When ScAg2Zn (P4mm) is calculated with HSE06, the density of electronic states g(E) within roughly 0.4 eV on either side of the Fermi level is 0.439 states/eV per atom.
We ran HSE06 on the point defect V_Pd^0 (next to 3 Ca and 6 In) in CaInPd (P31m, #157) (27-atom supercell) and found that its density of electronic states g(E) within roughly 0.4 eV on either side of the Fermi level is 0.399 states/eV per atom.
When Ir2Mg3Y3Zn (P31m, #157) is calculated with BEEF-vdW, the density of electronic states g(E) within roughly 0.4 eV on either side of the Fermi level is 0.652 states/eV per atom.
When V7PbAl4C4 (Cm) (close pair) is calculated with r²SCAN, the density of electronic states g(E) within roughly 0.4 eV on either side of the Fermi level is 0.489 states/eV per atom.
We ran AM05 on the point defect Mn_Ru (14-fold site) in CaNb2Ru3 (P4/mmm, #123) (site fraction 1/12) and found that its density of electronic states g(E) within roughly 0.4 eV on either side of the Fermi level is 0.552 states/eV per atom.
We ran PBEsol on the point defect Zn_Co (next to 6 Co and 6 Ni) in Co5Ni3 (I-4m2, #119) (site fraction 1/20) and found that its density of electronic states g(E) within roughly 0.4 eV on either side of the Fermi level is 1.085 states/eV per atom, its spin polarization near the Fermi level is -64.15 %, its net spin magnetisation per cell is 38.28 μ_B and its maximum atom-resolved spin moment is 1.723 μ_B.
When Co2NiPd3Ti6 (Cmmm, #65) is calculated with HSE12, the density of electronic states g(E) within roughly 0.4 eV on either side of the Fermi level is 0.584 states/eV per atom.
When Co3Ge4IrTi4 (Pm, #6) is calculated with r²SCAN, the density of electronic states g(E) within roughly 0.4 eV on either side of the Fermi level is 0.705 states/eV per atom and the TiIrGe–TiCoGe mixing energy (Pnma endmembers as reference) is 6.345 meV/atom.
When Pt8V (I4/mmm, #139) is calculated with HSE06, the density of electronic states g(E) within roughly 0.4 eV on either side of the Fermi level is 0.752 states/eV per atom.
We ran PBEsol on Hf2IrO8W (Cmm2, #35) and found that its density of electronic states g(E) within roughly 0.4 eV on either side of the Fermi level is 0.176 states/eV per atom.
We ran vdW-DF-cx on Y substituting for W in D019 WIr3 (P63/mmc) (25% Y) and found that its density of electronic states g(E) within roughly 0.4 eV on either side of the Fermi level is 0.470 states/eV per atom.
We ran PBEsol on the point defect Li_Cu (9-fold site) in Cu4Ge2Zr3 (P31m, #157) (site fraction 1/12) and found that its density of electronic states g(E) within roughly 0.4 eV on either side of the Fermi level is 0.404 states/eV per atom.